Calculated properties

| Crystal | Symmetry | Case | Functional | Remark | Result |
|---|---|---|---|---|---|
| Pb2MoWO8 | I-4 | neutral H interstitial, 24-atom cell | GGA-PBEsol | - | largest shift of a host atom 0.516 Å |
| Bi2Sb2SeSTe4 | Cm | - | r²SCAN | - | mean distance from Se to its 3 nearest neighbours 2.870 Å; mean distance from S to its 3 nearest neighbours 2.969 Å |
| monoclinic Mg₂ZnCl₆ | C2/m | two-dimensional (2D) nanosheet, 1 layer thick | PBE+D3(BJ) | - | cleavage energy 0.2 J/m2 |
| monoclinic SnGeSb₄Te₈ | C2/m | two-dimensional (2D) nanosheet, 1 layer thick | rev-vdW-DF2 | - | electron affinity 4.4 eV |
| tetragonal KInTe₂ | I4/mcm | neutral tellurium monovacancy, 32-atom cell, μ_i = μ_i(pure element) | GGA-PBEsol | - | defect formation energy 1.8 eV |
| nevskite (BiSe) | - | neutral bismuth monovacancy (site 3 of 3), 36-atom host supercell, Bi-rich regime | optB88-vdW | doubtful: it includes the strain energy of another functional's geometry | defect formation energy 1.8 eV |
| hexagonal ZrRuSi | P-62m | - | DFT-LDA | doubtful: it includes the strain energy of another functional's geometry | energy of formation -0.9 eV/atom |
| orthorhombic TaNb₂CN₂ | Immm | (001) surface, 14.0 Å thick layer | DFT-LDA | - | surface energy 2.2 J/m2 |